Calculated properties

bare Co(0001), surface Co atom (bonded to 9 Co, and to 2 F of the adsorbate; 0.1 Å above the adsorbate-free surface's top heavy atom) beside reacted XeF2 (split into Xe (with no bond to the surface) and 2 × F (on Co)), coverage 1.19 per nm² by PBEsol ΔSCF on r²SCAN+rVV10 geometries (remark: its lab check passed, but had no case like this; other products may be lower; about the mean of a spin-split line) => cobalt 2p3/2 core-electron binding energy shift (ΔCEBE) from the same level in the substrate -0.21 eV